* bare Ru(0001), surface Ru atom (bonded to 9 Ru, and to N of the adsorbate; 0.1 Å above the adsorbate-free surface's top heavy atom; one of 2 alike) beside intact adsorbed NH2, coverage 0.99 per nm²: r2SCAN ΔSCF on r2SCAN+rVV10 geometries Fermi-referenced Ru 3d5/2 XPS binding energy calibrated to a single measured peak 279.83 eV, Ru 3d5/2 BE shift from the substrate signal -0.17 eV, Ru 3d5/2 BE shift from the substrate line (initial-state part only) -0.11 eV, final-state component of the Ru 3d5/2 CLS (referenced to the substrate line) -0.06 eV
* clean RuAl(110), Ru atom (bonded to 6 C, and to Al of the surface) of intact adsorbed (benzene)(1,3-cyclohexadiene)ruthenium, areal coverage of 1.00 per square nanometer: RPBE ΔSCF on r2SCAN+rVV10 geometries (remark: its lab check passed, but had no case like this; partly dissociated, with a bond stretched by over 18%; its calibration, in a metal, may not carry over; at best metastable, as a reacted form is lower; less sure for a transition metal in a compound) Fermi-referenced Ru 3d5/2 XPS binding energy calibrated to a single measured peak 280.06 eV